DFT results

Calculations on NaTlS3 [Cm] with HSE yield a computed widest DOS gap near the Fermi level EF of 1.906 eV and a computed gap between the highest occupied and lowest unoccupied levels of 1.906 eV.
Calculations on a Mg substitutional on In (Mg(In)) (site 2 of 2) in In2ScN3 [Cc] (1 in 12) with HSE yield a computed widest DOS gap near the Fermi level EF of 1.832 eV, a computed gap between the highest occupied and lowest unoccupied levels of 0.000 eV and a largest on-site spin moment of 0.120 Bohr magnetons.
Calculations on a Pb substitutional on Sn (Pb(Sn)) in Sn2Be2P3As [C2] (1 in 12) with DD-PBE0 yield a computed widest DOS gap near the Fermi level EF of 1.246 eV and a computed gap between the highest occupied and lowest unoccupied levels of 1.246 eV.
With r²SCAN, we obtain for a neutral vacancy on the Ca sublattice (V(Ca)) (12-fold site) in Ca3Li4Si2N6 [C2/m] (30-atom cell) a computed widest DOS gap near the Fermi level EF of 2.622 eV and a computed gap between the highest occupied and lowest unoccupied levels of 0.108 eV.
Calculations on CdZnTe2 [R3m] with r2SCAN0 yield a computed widest DOS gap near the Fermi level EF of 2.649 eV and a computed gap between the highest occupied and lowest unoccupied levels of 2.649 eV.
Calculations on a neutral In-on-Sc antisite in Sc2In3GaN6 [C2/m] (36-atom cell) with HSE (remark: doubtful: the cells may differ in a second way, such as a distortion that only some of them made, so their differences needn't come from the stated change) yield a computed widest DOS gap near the Fermi level EF of 1.579 eV and a computed gap between the highest occupied and lowest unoccupied levels of 1.579 eV.
Calculations on a Zn substitutional on Ag (Zn(Ag)) in CdAg2SiSe2Te2 [C2] (25% Zn) with HSE yield a computed widest DOS gap near the Fermi level EF of 0.808 eV and a computed gap between the highest occupied and lowest unoccupied levels of 0.000 eV.
Calculations on PdLuAs [P31m] with PBE0-1/3+SOC (remark: doubtful) yield a computed widest DOS gap near the Fermi level EF of 1.135 eV and a computed gap between the highest occupied and lowest unoccupied levels of 1.135 eV.